Simulation summary

SiO2 [P3121] (α-quartz structure, in tension along [2-1-13], other stresses relaxed) was studied in DFT-r2SCAN (remark: the indices depend on the axes' setting, which may be turned 180° about c from the usual one), where its length of the most stretched Si–O bond at 15% tensile strain equals 1.672 angstrom, its length of the most stretched Si–O bond at 17.5% tensile strain equals 1.689 angstrom, its length of the most stretched Si–O bond at 20% tensile strain equals 1.710 angstrom, its length of the most stretched Si–O bond at 22.5% tensile strain equals 1.734 angstrom, its length of the most stretched Si–O bond at 25% tensile strain equals 1.762 angstrom and its length of the most stretched Si–O bond at 27.5% tensile strain equals 1.790 angstrom.